Computed values

According to r2SCAN meta-GGA, V(C)-mediated N(C) diffusion in 3C-SiC (space group F-43m, #216) (charge state +1) has a 3D migration energy barrier Em of 4.05 eV and a highest transition state energy for dopant hopping of 3.62 eV.

According to r2SCAN meta-GGA, a CoPd2Pt(101) slab (space group P4mm, #99) (top layer Pd, then Co) has a work function of 4.70 eV.